Computed values

According to HSE, Mg2W3O8 (P213) has a calculated minimum direct band gap of 2.45 eV and a calculated band gap in the presence of spin-orbit coupling of 2.34 eV. According to HSE06+D3, Ba2MgCd3As4 (P-4m2) has a calculated minimum direct band gap of 0.48 eV, a calculated band gap in the presence of spin-orbit coupling of 0.45 eV, a theoretical density of 6.29 g/cm^3 and a formation energy ΔE$_{cp}$ relative to the most competing phases of 38 meV per atom.